Calculated properties

We ran TASK on interstitial H near the interface of amorphous HfO2 on monolayer WSe2 (0.4 Å into the monolayer WSe2 from interface 2, bonded to 1 O at charge +1, bonded to 1 Hf at charge -1) (remark: one site in one model; one charge is only metastable; its depth differs with its charge; the same calculation in HSE06 missed its lab check) and found that its Et − EV (+1/0, ML WSe₂) is 3.26 eV and its Et − EV (+1/-1, ML WSe₂) is 1.93 eV.

We ran r2SCAN+rVV10 on a Se vacancy–H complex near the amorphous Al₂O₃/monolayer WSe₂ interface (z = 1.6 Å into the WSe₂ monolayer, with z = 0 at interface 1) (remark: one site in one model; one charge is only metastable; the glass itself may hold the carrier; includes a wider rearrangement of the stack; the same calculation in HSE06 missed its lab check) and found that its Et − EV (-1/-2, ML WSe₂) is 1.81 eV.